{"compound": "orthorhombic Y₃Rh₂Sn₃", "space_group": "Cmcm", "method": "DFT (r2SCAN)", "heat of formation [eV atom⁻¹]": -0.9}
{"compound": "hexagonal Ca₂YMg₆", "space_group": "P6/mmm", "method": "DFT (r2SCAN)", "heat of formation [eV atom⁻¹]": 0.0}
{"compound": "monoclinic AuGe₅Te₄", "space_group": "Cm", "method": "r2SCAN+rVV10", "heat of formation [eV atom⁻¹]": 0.1}
{"compound": "triclinic C₈H₁₄O₈", "space_group": "P1̄", "method": "r2SCAN+rVV10", "heat of formation [eV atom⁻¹]": -0.7}
{"compound": "monoclinic Pd(BF₄)F", "space_group": "C2/c", "method": "r2SCAN+rVV10", "heat of formation [eV atom⁻¹]": -2.3}
{"compound": "tetragonal HfCr₂Al₄", "space_group": "I4/mmm", "method": "DFT (r2SCAN)", "heat of formation [eV atom⁻¹]": -0.3}
{"compound": "trigonal AcCoTcO₆", "space_group": "P312", "method": "r2SCAN+U", "heat of formation [eV atom⁻¹]": -2.2}
{"compound": "LaGaGe", "space_group": "Cc", "method": "DFT (r2SCAN)", "heat of formation [eV atom⁻¹]": -0.9}